Calculated properties

We ran DFT (r2SCAN) on beryllium sulfide (BeS) (space group P4_2/mnm, tetragonal) and found that its vibrational Helmholtz free energy at 50 K is 73 meV atom⁻¹, its vibrational Helmholtz free energy at 100 K is 72 meV atom⁻¹, its vibrational Helmholtz free energy at 200 K is 66 meV atom⁻¹, its vibrational Helmholtz free energy at 298 K is 53 meV atom⁻¹, its vibrational Helmholtz free energy at 600 K is -21 meV atom⁻¹ and its vibrational Helmholtz free energy at 1000 K is -174 meV atom⁻¹.

When NaNiH3 (space group Pm-3m, cubic) is calculated with DFT (r2SCAN), the vibrational Helmholtz free energy at 50 K is 130 meV atom⁻¹, the vibrational Helmholtz free energy at 100 K is 129 meV atom⁻¹, the vibrational Helmholtz free energy at 200 K is 123 meV atom⁻¹, the vibrational Helmholtz free energy at 298 K is 113 meV atom⁻¹, the vibrational Helmholtz free energy at 600 K is 58 meV atom⁻¹ and the vibrational Helmholtz free energy at 1000 K is -60 meV atom⁻¹.

When NiPtF6 (space group P-31c, trigonal) is calculated with r2SCAN+U, the vibrational Helmholtz free energy at 50 K is 58 meV atom⁻¹, the vibrational Helmholtz free energy at 100 K is 57 meV atom⁻¹, the vibrational Helmholtz free energy at 200 K is 46 meV atom⁻¹, the vibrational Helmholtz free energy at 298 K is 27 meV atom⁻¹, the vibrational Helmholtz free energy at 600 K is -68 meV atom⁻¹ and the vibrational Helmholtz free energy at 1000 K is -250 meV atom⁻¹.

We ran DFT (r2SCAN) on LiErS2 (space group R-3m, rhombohedral) and found that its vibrational Helmholtz free energy at 50 K is 35 meV atom⁻¹, its vibrational Helmholtz free energy at 100 K is 32 meV atom⁻¹, its vibrational Helmholtz free energy at 200 K is 16 meV atom⁻¹, its vibrational Helmholtz free energy at 298 K is -10 meV atom⁻¹, its vibrational Helmholtz free energy at 600 K is -134 meV atom⁻¹ and its vibrational Helmholtz free energy at 1000 K is -357 meV atom⁻¹.

When SrLaMgTaO6 (space group Pc, monoclinic) is calculated with DFT (r2SCAN), the vibrational Helmholtz free energy at 50 K is 60 meV atom⁻¹, the vibrational Helmholtz free energy at 100 K is 58 meV atom⁻¹, the vibrational Helmholtz free energy at 200 K is 48 meV atom⁻¹, the vibrational Helmholtz free energy at 298 K is 29 meV atom⁻¹, the vibrational Helmholtz free energy at 600 K is -64 meV atom⁻¹ and the vibrational Helmholtz free energy at 1000 K is -245 meV atom⁻¹.

We ran DFT (r2SCAN) on Bi(SeO3)Cl (space group P212121) and found that its vibrational Helmholtz free energy at 50 K is 52 meV atom⁻¹, its vibrational Helmholtz free energy at 100 K is 48 meV atom⁻¹, its vibrational Helmholtz free energy at 200 K is 32 meV atom⁻¹, its vibrational Helmholtz free energy at 298 K is 6 meV atom⁻¹, its vibrational Helmholtz free energy at 600 K is -110 meV atom⁻¹ and its vibrational Helmholtz free energy at 1000 K is -320 meV atom⁻¹.

When Gd3NbO7 (space group Pnma, orthorhombic) is calculated with DFT (r2SCAN), the vibrational Helmholtz free energy at 50 K is 58 meV atom⁻¹, the vibrational Helmholtz free energy at 100 K is 56 meV atom⁻¹, the vibrational Helmholtz free energy at 200 K is 45 meV atom⁻¹, the vibrational Helmholtz free energy at 298 K is 25 meV atom⁻¹, the vibrational Helmholtz free energy at 600 K is -73 meV atom⁻¹ and the vibrational Helmholtz free energy at 1000 K is -258 meV atom⁻¹.

We ran DFT (r2SCAN) on copper selenate (CuSeO4) (space group P2_1/m, monoclinic) and found that its vibrational Helmholtz free energy at 50 K is 72 meV atom⁻¹, its vibrational Helmholtz free energy at 100 K is 70 meV atom⁻¹, its vibrational Helmholtz free energy at 200 K is 60 meV atom⁻¹, its vibrational Helmholtz free energy at 298 K is 43 meV atom⁻¹, its vibrational Helmholtz free energy at 600 K is -44 meV atom⁻¹ and its vibrational Helmholtz free energy at 1000 K is -214 meV atom⁻¹.

When BaLa2S4 (space group Pnma, orthorhombic) is calculated with r2SCAN+rVV10, the vibrational Helmholtz free energy at 50 K is 29 meV atom⁻¹, the vibrational Helmholtz free energy at 100 K is 25 meV atom⁻¹, the vibrational Helmholtz free energy at 200 K is 5 meV atom⁻¹, the vibrational Helmholtz free energy at 298 K is -26 meV atom⁻¹, the vibrational Helmholtz free energy at 600 K is -165 meV atom⁻¹ and the vibrational Helmholtz free energy at 1000 K is -409 meV atom⁻¹.

When Li5ReN4 (space group Pmmn, orthorhombic) is calculated with DFT (r2SCAN), the vibrational Helmholtz free energy at 50 K is 80 meV atom⁻¹, the vibrational Helmholtz free energy at 100 K is 80 meV atom⁻¹, the vibrational Helmholtz free energy at 200 K is 74 meV atom⁻¹, the vibrational Helmholtz free energy at 298 K is 62 meV atom⁻¹, the vibrational Helmholtz free energy at 600 K is -8 meV atom⁻¹ and the vibrational Helmholtz free energy at 1000 K is -154 meV atom⁻¹.

We ran r2SCAN+rVV10 on Ag2In2SeS3 (space group C2, monoclinic) and found that its vibrational Helmholtz free energy at 50 K is 28 meV atom⁻¹, its vibrational Helmholtz free energy at 100 K is 21 meV atom⁻¹, its vibrational Helmholtz free energy at 200 K is -4 meV atom⁻¹, its vibrational Helmholtz free energy at 298 K is -40 meV atom⁻¹, its vibrational Helmholtz free energy at 600 K is -193 meV atom⁻¹ and its vibrational Helmholtz free energy at 1000 K is -455 meV atom⁻¹.

When Li5TaO5 (space group C2/m, monoclinic) is calculated with DFT (r2SCAN), the vibrational Helmholtz free energy at 50 K is 73 meV atom⁻¹, the vibrational Helmholtz free energy at 100 K is 72 meV atom⁻¹, the vibrational Helmholtz free energy at 200 K is 66 meV atom⁻¹, the vibrational Helmholtz free energy at 298 K is 53 meV atom⁻¹, the vibrational Helmholtz free energy at 600 K is -22 meV atom⁻¹ and the vibrational Helmholtz free energy at 1000 K is -176 meV atom⁻¹.

When MgPd3O6 (space group Cmmm, orthorhombic) is calculated with DFT (r2SCAN), the vibrational Helmholtz free energy at 50 K is 74 meV atom⁻¹, the vibrational Helmholtz free energy at 100 K is 73 meV atom⁻¹, the vibrational Helmholtz free energy at 200 K is 66 meV atom⁻¹, the vibrational Helmholtz free energy at 298 K is 53 meV atom⁻¹, the vibrational Helmholtz free energy at 600 K is -23 meV atom⁻¹ and the vibrational Helmholtz free energy at 1000 K is -178 meV atom⁻¹.

When SrPdF5 (space group C2/c, monoclinic) is calculated with DFT (r2SCAN), the vibrational Helmholtz free energy at 50 K is 45 meV atom⁻¹, the vibrational Helmholtz free energy at 100 K is 41 meV atom⁻¹, the vibrational Helmholtz free energy at 200 K is 25 meV atom⁻¹, the vibrational Helmholtz free energy at 298 K is 0.0 meV atom⁻¹, the vibrational Helmholtz free energy at 600 K is -118 meV atom⁻¹ and the vibrational Helmholtz free energy at 1000 K is -333 meV atom⁻¹.

When Ta2Pd3S8 (space group Pbam) is calculated with DFT (r2SCAN), the vibrational Helmholtz free energy at 50 K is 44 meV atom⁻¹, the vibrational Helmholtz free energy at 100 K is 41 meV atom⁻¹, the vibrational Helmholtz free energy at 200 K is 27 meV atom⁻¹, the vibrational Helmholtz free energy at 298 K is 4 meV atom⁻¹, the vibrational Helmholtz free energy at 600 K is -108 meV atom⁻¹ and the vibrational Helmholtz free energy at 1000 K is -314 meV atom⁻¹.

When Cr2N (space group P-31m) is calculated with DFT (r2SCAN), the vibrational Helmholtz free energy at 50 K is 63 meV atom⁻¹, the vibrational Helmholtz free energy at 100 K is 62 meV atom⁻¹, the vibrational Helmholtz free energy at 200 K is 55 meV atom⁻¹, the vibrational Helmholtz free energy at 298 K is 39 meV atom⁻¹, the vibrational Helmholtz free energy at 600 K is -45 meV atom⁻¹ and the vibrational Helmholtz free energy at 1000 K is -212 meV atom⁻¹.